First-principles data

Formula	Symmetry	Theory	Result
spinel MgTi2O4	-	PBEsol	volume 11 Å³ per atom
C2 N4 O4 Te3	C2/c	LDA	theoretical smallest direct gap 0.742 eV